DFT results

We ran BEEF-vdW on Sc2WMo (P4mm) and found that its DOS near EF (about ±0.2 eV) is 0.809 states/eV per atom and its mean carrier speed at the Fermi energy is 3.157 10⁵ m/s.